r2SCAN+U predicts that PdCrSbO₆ in P4₂nm, no. 102 (calculated at 600 K) has a phonon thermal conductivity of 12 W/mK, an isotopically pure lattice thermal conductivity of 12 W/mK, a lattice contribution to the thermal conductivity with 100 nm grains of 8.5 W/mK, a phonon thermal diffusivity of 3.4 mm²/s, a volumetric heat capacity at constant volume of 3.50 MJ/(m³ K) and a C_v-weighted anharmonic phonon linewidth as % of frequency of 1.6.
DFT-r2SCAN gives Na2CaP4O12 in P4/nbm (at 300 K) a phonon thermal conductivity of 2.6 W/mK, an isotopically pure lattice thermal conductivity of 2.6 W/mK, a lattice contribution to the thermal conductivity with 100 nm grains of 2.3 W/mK, a phonon thermal diffusivity of 1.2 mm²/s, a volumetric heat capacity at constant volume of 2.24 MJ/(m³ K) and a C_v-weighted anharmonic phonon linewidth as % of frequency of 2.7.
r2SCAN+U predicts that TmVO₃ in Pnma, no. 62 (calculated at 600 K) has a phonon thermal conductivity of 3.1 W/mK, an isotopically pure lattice thermal conductivity of 3.1 W/mK, a lattice contribution to the thermal conductivity with 100 nm grains of 2.5 W/mK, a phonon thermal diffusivity of 0.88 mm²/s, a volumetric heat capacity at constant volume of 3.55 MJ/(m³ K) and a C_v-weighted anharmonic phonon linewidth as % of frequency of 4.4.
DFT-r2SCAN predicts that HoAlO3 in Pnma (at 600 K) has a phonon thermal conductivity along the a axis of 4.8 W/mK, a κ_ph ∥ b of 5.9 W/mK and a phonon thermal conductivity parallel to c of 5.6 W/mK.